[r2SCAN+rVV10] initially unpassivated aluminum (110) surface with nitrogen adsorbed to an areal density of 13.3 atoms/nm², reaction 1/2 N2(g) → N(surface), 0.90 nm² surface cell (remark: this method missed its lab check; a rebuilt layer, which a real surface needn't reach): mean reaction energy between zero coverage and this coverage = -2.35 eV, coverage-averaged reaction energy, 8.9 nm⁻² → this coverage = -3.03 eV
[HSE06//r2SCAN+rVV10] hydroxylated MgO(111), with 13.1 bridging OH per nm², after replacing 9.8 OH per nm² by Cl, reaction OH(surface) + HCl(g) → Cl(surface) + H2O(g), 0.92 nm² cell (remark: not checked against measurements; a rebuilt layer, which a real surface needn't reach; this coverage is unstable against its neighbours, or a lower structure was missed): mean reaction energy between zero coverage and this coverage = 0.32 eV, coverage-averaged reaction energy, 6.6 nm⁻² → this coverage = 0.63 eV